| formula | space group | case | theory | remark | net unpaired spin inside the atomic Voronoi polyhedron [electrons] | spin-up minus spin-down p occupation in the atom's PAW sphere [electrons] |
|---|---|---|---|---|---|---|
| monoclinic hafnium oxide | P21/c, #14 | defect pair of a Ca-on-Hf substitution and a Sn-on-Hf substitution, charge -1, spin 1/2, about C1 symmetry, nucleus: Hf with 7 O at 2.03 to 2.28 Å, 3.84 Å from the atom with the most spin | DFT-HSE06 | this charge is never the stable one | 0.001 | 0.001 |
| diamond cubic silicon | Fd-3m, #227 | defect pair of a Te substitutional and a Zn substitutional, charge +1, spin 1/2, about Cs symmetry, nucleus: Si with 4 Si at 2.35 to 2.36 Å, 3.78 Å from the atom with the most spin, mean of 2 alike | DFT-HSE06 | probably depends on the cell's size | 0.015 | 0.007 |